Calculated properties

Within PBE, the (001) surface of Ti4NbN5 (#71) (22.8 Å thick) is found to have an average distance from each atom to its closest neighbor of 2.091 Å, a film thickness t from the outermost nuclear positions of 21.19 Å and a shortest interatomic distance of 1.964 Å.

The (11-20) surface of Ga2AlPAs2 (#156) (4.0 Å thick) was studied in PBE, where its average distance from each atom to its closest neighbor equals 2.372 Å, its film thickness t from the outermost nuclear positions equals 2.593 Å and its shortest interatomic distance equals 2.307 Å.

Within PBE, the (101) surface of defect stannite ZnIn2Se4 (15.7 Å thick) is found to have an average distance from each atom to its closest neighbor of 2.514 Å, a film thickness t from the outermost nuclear positions of 14.65 Å and a shortest interatomic distance of 2.415 Å.

Within PBEsol, the (111) surface of L12 Au3Cu (9.2 Å thick) is found to have an average distance from each atom to its closest neighbor of 2.748 Å, a film thickness t from the outermost nuclear positions of 6.929 Å and a shortest interatomic distance of 2.717 Å.

Within PBEsol, the (001) surface of YP (#225) (11.2 Å thick) is found to have an average distance from each atom to its closest neighbor of 2.763 Å, a film thickness t from the outermost nuclear positions of 8.499 Å and a shortest interatomic distance of 2.725 Å.

The (100) surface of In2GaAs3 (#44) (4.2 Å thick) was studied in PBEsol, where its average distance from each atom to its closest neighbor equals 2.482 Å, its film thickness t from the outermost nuclear positions equals 2.686 Å and its shortest interatomic distance equals 2.413 Å.

A (100) slab of Sc3In2N5 (approx. thickness: 9 Å, orientation: {211} (parent cubic basis), substitution: Al for outermost Sc) was studied in PBEsol, where its average distance from each atom to its closest neighbor equals 2.021 Å, its thickness between the outermost atoms equals 8.167 Å and its substituent–host nearest-neighbor distance in the film equals 1.838 Å.

The (100) surface of tetragonal ZrO2 (3.6 Å thick) was studied in LDA, where its average distance from each atom to its closest neighbor equals 1.955 Å, its film thickness t from the outermost nuclear positions equals 1.855 Å and its shortest interatomic distance equals 1.955 Å.

The (111) surface of L12 Au3Ag (#221) (9.4 Å thick) was studied in r2SCAN, where its average distance from each atom to its closest neighbor equals 2.894 Å, its film thickness t from the outermost nuclear positions equals 7.207 Å and its shortest interatomic distance equals 2.887 Å.

Within PBE, a (111) film of Ni3Fe (about 8 Å thick, with Pt for the outermost Ni) is found to have an average distance from each atom to its closest neighbor of 2.491 Å, a thickness between the outermost atoms of 6.507 Å and a substituent–host nearest-neighbor distance in the film of 2.507 Å.

Within PBE+D3(BJ), a freestanding sheet of Sn7ZnO8 (#8) (1-layer-thick film) is found to have an average distance from each atom to its closest neighbor of 2.152 Å, a thickness between the outermost atoms of 2.394 Å, an a of 7.221 Å and a b-axis length of 16.25 Å.

Within PBE, the (11-20) surface of RbO3Cl (R3m) (9.1 Å film) is found to have an average distance from each atom to its closest neighbor of 1.812 Å, a film thickness t from the outermost nuclear positions of 7.799 Å and a shortest interatomic distance of 1.514 Å.

The (101) surface of L10 CoPt (#123) (8.7 Å thick) was studied in PBE, where its average distance from each atom to its closest neighbor equals 2.567 Å, its film thickness t from the outermost nuclear positions equals 6.552 Å and its shortest interatomic distance equals 2.512 Å.

Within r2SCAN, the (100) surface of D023 ZrAl3 (#139) (10.0 Å thick) is found to have an average distance from each atom to its closest neighbor of 2.821 Å, a film thickness t from the outermost nuclear positions of 8.352 Å and a shortest interatomic distance of 2.780 Å.

Within PBE, the (11-20) surface of hexagonal Y2O3 (#164) (5.5 Å thick) is found to have an average distance from each atom to its closest neighbor of 2.186 Å, a film thickness t from the outermost nuclear positions of 3.933 Å and a shortest interatomic distance of 2.097 Å.

The (010) surface of double perovskite MgLa2TiO6 (8.4 Å thick) was studied in PBEsol, where its average distance from each atom to its closest neighbor equals 2.017 Å, its film thickness t from the outermost nuclear positions equals 7.465 Å and its shortest interatomic distance equals 1.832 Å.

The (110) surface of face-centered cubic Ir (8.2 Å thick) was studied in PBE, where its average distance from each atom to its closest neighbor equals 2.624 Å, its film thickness t from the outermost nuclear positions equals 6.552 Å and its shortest interatomic distance equals 2.609 Å.

The (100) surface of WMoN2 (#58) (7.4 Å thick) was studied in PBE, where its average distance from each atom to its closest neighbor equals 2.111 Å, its film thickness t from the outermost nuclear positions equals 6.278 Å and its shortest interatomic distance equals 2.083 Å.

Within r2SCAN, the (11-20) surface of Ge2SiC (#156) (5.3 Å thick) is found to have an average distance from each atom to its closest neighbor of 2.052 Å, a film thickness t from the outermost nuclear positions of 4.506 Å and a shortest interatomic distance of 1.875 Å.

Within PBE+D3(BJ), a freestanding sheet of 1T-TaS2 (2 layers thick) is found to have an average distance from each atom to its closest neighbor of 2.467 Å, a thickness between the outermost atoms of 8.880 Å and a mean layer spacing of 5.788 Å.

The (001) surface of ScBN2 (#12) (9.9 Å thick) was studied in PBE, where its average distance from each atom to its closest neighbor equals 1.657 Å, its film thickness t from the outermost nuclear positions equals 7.779 Å and its shortest interatomic distance equals 1.427 Å.

The (111) surface of fcc Ru (6.5 Å thick) was studied in PBEsol, where its average distance from each atom to its closest neighbor equals 2.604 Å, its film thickness t from the outermost nuclear positions equals 4.202 Å and its shortest interatomic distance equals 2.604 Å.

Within r2SCAN+D3(BJ), a freestanding sheet of CdCl2-type CdBr2 (3 layers thick) is found to have an average distance from each atom to its closest neighbor of 2.784 Å, a thickness between the outermost atoms of 15.78 Å and a mean layer spacing of 6.324 Å.

Within PBE, the (100) surface of YTaO4 (#119) (4.0 Å thick) is found to have an average distance from each atom to its closest neighbor of 1.968 Å, a film thickness t from the outermost nuclear positions of 3.104 Å and a shortest interatomic distance of 1.835 Å.